Within optB88-vdW, the (110) surface of bcc Ta (13.9 Å film) (remark: doubtful: it includes the strain energy of another functional's geometry) is found to have a surface energy of 2.56 J/m2. In the lab, Ta (bcc, Im-3m) shows a mean surface energy of 2.9 J/m² (value for 0 K).
A thin film exposing the (10-10) face of Pd (about 14 Å thick, with Rh for the outermost Pd) was studied in r²SCAN (remark: doubtful), where its magnetic moment equals 0.00 μB/atom.
A Sn(V) center in sulvanite Cu3VS4 (1 in 4) was studied in GGA-PBE, where its substitution energy equals 4.45 eV.
rhombohedral Sb in R-3m, #166 was studied in PBE+D3(BJ) (remark: doubtful), where its density of states within about 0.2 eV of the Fermi level equals 0.078 states/eV per atom.
GeSn2Si3N8 in Pm, #6 was studied in GGA-PBEsol, where its volume equals 12.6 Å³/atom.
Within GGA-PBE, HfTi3O8 in P-4m2, #115 is found to have a density of 5.970 g/cm³, a mean distance to the nearest neighbour of 1.940 Å, a lattice constant a of 3.449 Å and a mean distance from Ti to its 4 nearest neighbours of 1.925 Å.
Within GGA-PBE, the (11-20) surface of RhPt in R-3m (5.5 Å film) is found to have a work function of 5.11 eV.
Within SevenNet-0 (machine-learned potential), TiTaW2 in Cmm2, #35 is found to have a bulk modulus of 202 GPa.
A two-dimensional (2D) nanosheet of berndtite (SnS2) in P-3m1, #164 (1 layer) was studied in rev-vdW-DF2, where its ionization potential equals 6.92 eV. Experiment gives SnS2 (P-3m1) an ionisation energy of 6.44 eV (single crystal, 300 K, slight surface contamination, possible band bending, XPS).
MnFeGe4 in I422, #97 was studied in GGA-PBEsol, where its lattice constant a equals 5.839 Å, its lattice constant c equals 4.894 Å, its density equals 7.987 g/cm³, its mean distance to the nearest neighbour equals 2.496 Å and its shortest distance between two atoms equals 2.447 Å.
The (010) surface of TiPdSi2 in Pmc2_1, #26 (9.5 Å film) was studied in GGA-PBEsol, where its work function equals 4.71 eV.
The (100) surface of TiVO4 in I-4m2, #119 (3.8 Å film) was studied in GGA-PBEsol, where its density of states within about 0.2 eV of the Fermi level equals 0.585 states/eV per atom, its spin polarisation near the Fermi level equals 78.79 % and its largest spin moment on one atom equals 0.697 μB.